DFT results

Crystal, Method, Remark, Result
"Ti5Si3 on Si(111), with segregated Ir", r2SCAN with HSE06 band edges, this method failed its lab check, Schottky barrier to the conduction band 0.39 eV; Schottky barrier to the valence band 0.73 eV
AlN(000-1) contacted by ScNi, r²SCAN, -, specific interface energy γ_i 1.42 J/m2
Pm-3m YMg(110) on Pnma GdAlO3(001), r2SCAN+rVV10, this method failed a lab check: work of separation, ideal work of separation (W_sep) 2.47 J/m2
hexagonal Nb2AlC(0001)/tetragonal Cu2ZnGeS4(001), r2SCAN+rVV10, this method failed a lab check: work of separation, ideal work of separation (W_sep) 3.21 J/m2
W3Bi–a-Al2O3 interface, r²SCAN, a learned potential made the glass; this method failed a lab check: effective work function on HfO₂, "effective gate work function φ_m,eff 4.139 eV"
tetragonal K2PtCl4(100) with a hexagonal Mg(10-10) overlayer, r2SCAN+rVV10 with HSE06 band edges, this method failed a lab check: a barrier's change between two metals on one substrate, Schottky barrier to the conduction band 0.72 eV; Schottky barrier to the valence band 2.35 eV
"largely disordered RuZr–a-HfO2 interface, with 2 O/nm² at the interface", r²SCAN, a learned potential made the glass; this method failed its lab check, "effective gate work function φ_m,eff 3.880 eV"
Nb2O5(100) (B-type pentoxide type)/Au(001) interface, r2SCAN+rVV10 with HSE06 band edges, -, Schottky barrier to the conduction band 0.36 eV
R-3m CdCN2(01-12) on Fm-3m SrS(100), r2SCAN+rVV10 with HSE06 band edges, -, valence band step from the substrate to the film -0.31 eV; conduction band step from the substrate to the film -0.13 eV
Fm-3m Ir(100) on Fm-3m NiO(100), r2SCAN+rVV10 with HSE06 band edges, this method failed a lab check: a barrier's change between two metals on one substrate, Schottky barrier to the conduction band 2.81 eV; Schottky barrier to the valence band 1.82 eV
rhombohedral TlBiS2(0001)/cubic PbTe(111), r2SCAN+rVV10, -, ideal work of separation (W_sep) 0.52 J/m2; shortest interatomic distance across the interface 2.88 angstrom; interfacial dipole energy -0.13 eV
orthorhombic GeSe(100)/cubic GaN(110), r2SCAN+rVV10, -, ideal work of separation (W_sep) 1.10 J/m2; shortest interatomic distance across the interface 1.97 angstrom; interfacial dipole energy -0.35 eV
Al0.4375Ga0.5625N–Al0.6875Ga0.3125N heterointerface (substrate: AlN(0001)), HSE06 + SOC, -, conduction band step from the first layer to the second layer 0.346 eV; computed E_g(first layer) 4.265 eV; computed E_g(second layer) 4.797 eV
Si(110) contacted by PtGa2, r²SCAN, -, specific interface energy γ_i 0.80 J/m2
cubic TaC(100)/hexagonal WSe2(0001), r2SCAN+rVV10, -, shortest interatomic distance across the interface 2.96 angstrom; interfacial dipole energy -0.21 eV
cubic BAs(111)B/hexagonal InN(10-10), r2SCAN+rVV10, -, ideal work of separation (W_sep) 2.77 J/m2; shortest interatomic distance across the interface 1.47 angstrom; interfacial dipole energy 0.83 eV